Computed values

Compound & Symmetry & System & Method & Remark & E_f [eV] \\
\hline
Ca2Pt2Ge & Fdd2 & neutral Ge vacancy, 30-atom cell, from the pure elements & DFT-r2SCAN & - & 2.28 \\
orthorhombic F5 K1 Rb4 & Immm & neutral fluorine vacancy (V_F) (site 2 of 3), 30-atom cell, from the pure elements & DFT-HSE06 & doubtful: it includes the strain energy of another functional's geometry & 6.34 \\
rhombohedral I1 Mo3 Se3 & R-3 & neutral molybdenum self-interstitial (Moᵢ), 28-atom cell, from the pure elements & optB88-vdW & doubtful: it includes the strain energy of another functional's geometry & 1.76 \\
monoclinic Cd4 Mg1 Se2 Te3 & Cm & neutral tellurium-on-cadmium antisite (Te_Cd) (site 4 of 4), 30-atom cell, from the pure elements & DFT-PBEsol & - & 2.32 \\
tetragonal In1 Pt9 Sn2 & P4/mmm & neutral platinum vacancy (V_Pt) (site 3 of 4), 24-atom cell, from the pure elements & r²SCAN+D3(BJ)-ATM & - & 1.18 \\
tetragonal Al8 Fe4 Sc1 & I4/mmm & neutral scandium-on-iron antisite (Sc_Fe), 26-atom cell, from the pure elements & DFT-HSE06 & doubtful: it includes the strain energy of another functional's geometry & 1.94 \\
MoIr6Rh & P-6m2 & neutral Ir vacancy (site 2 of 2), 24-atom cell, from the pure elements & DFT-PBEsol & - & 2.12 \\
trigonal Mo3 Nb1 Se6 Te2 & P3m1 & neutral molybdenum-on-selenium antisite (Mo_Se) (site 4 of 6), 36-atom cell, from the pure elements & DFT-HSE06 & doubtful: it includes the strain energy of another functional's geometry & 3.62 \\
tetragonal Ba1 Co2 O5 Y1 & P4/mmm & neutral barium vacancy (V_Ba), 36-atom cell, from the pure elements & BEEF-vdW & doubtful: it includes the strain energy of another functional's geometry & 5.16 \\
orthorhombic Al2 As3 Ga3 Sb2 & Imm2 & neutral aluminum vacancy (V_Al) (next to 2 As and 2 Sb), 30-atom cell, from the pure elements & DFT-HSE06 & doubtful: it includes the strain energy of another functional's geometry & 3.45 \\
trigonal As4 In6 P1 Sb1 & P3m1 & neutral indium vacancy (V_In) (site 2 of 6), 36-atom cell, from the pure elements & r²SCAN+D3(BJ)-ATM & - & 4.34 \\
trigonal Bi2 In2 Se5 & P-3m1 & neutral selenium vacancy (V_Se) (next to 3 Bi), 36-atom cell, from the pure elements & r²SCAN+D3(BJ)-ATM & - & 1.59 \\